Q: What does PBE+D3(BJ) give for TlGaS$_{2}$ (thallium gallium sulfide) in P3m1?
A: The frequency of the lowest Γ-point optical mode (negative values denote imaginary frequencies) is 20.61 cm^-1.

Q: What does LDA give for NbTa2ReS8 in P3m1 (remark: doubtful: it includes the strain energy of another functional's geometry)?
A: The enthalpy of formation is -1.05 eV/atom.

Task: estimate the MACE-MPA-0+D3(BJ) (machine-learned potential) result for YAgTi$_{2}$O$_{6}$ in I$\bar{4}$2m (remark: without LO-TO splitting).
Answer: highest phonon wavenumber at q = 0 (without LO–TO splitting) 801 cm^-1

Q: What does r²SCAN give for IrPt2PdSi4 in Pm (-1% biaxial strain in the (001) plane)?
A: The electronic DOS in a window of about ±0.2 eV centered on the Fermi energy is 0.223 states/eV per atom, the strain energy E$_{s}$ is 3.022 meV per atom and the mean in-plane stress σ$_{∥}$ (positive = tensile) is -3.343 GPa.

Task: estimate the PBEsol result for NiAg$_{3}$In$_{8}$ in C2 (+0.5% strain applied along the [001] axis).
Answer: volume 20.8 Å^3/atom

Q: What does PET-OMat-S (machine-learned potential) give for TiTaAl$_{6}$ in C2/m?
A: The volume is 15.9 Å^3/atom.

Task: estimate the revPBE result for a sheet of WHfTe4 (on the lattice of WMoTe4).
Answer: electronic DOS in a window of about ±0.2 eV centered on the Fermi energy 0.638 states/eV per atom

Q: What does PBE give for Pb2HfTiO6 in R3m (remark: doubtful: it includes the strain energy of another functional's geometry)?
A: The total-energy difference E − E_P4/mmm is -31.61 meV per atom.